First-principles data

Calculations on an O atom (bonded to 3 In and 1 Ga; 3.86 Å from the defect) at an O vacancy (charge +2; the missing O was bonded to 1 In and 3 Zn; nearest metals Zn at 2.0 Å, In at 2.2 Å, Zn at 2.4 Å, Zn at 2.7 Å and Zn at 3.3 Å) in InGaZnO4 with an amorphous structure with LAK on r2SCAN geometries (remark: such values missed their lab check; a learned potential made the glass; includes a lasting rearrangement of the glass) yield an oxygen-17 quadrupolar coupling C_Q of 2.03 MHz.